[LDA] Ir₂SbAsS₂ [P2₁, monoclinic] (remark: doubtful: it includes the strain energy of another functional's geometry): IrSbS–IrAsS mixing energy (P213 endmembers as reference) = 32.36 meV atom⁻¹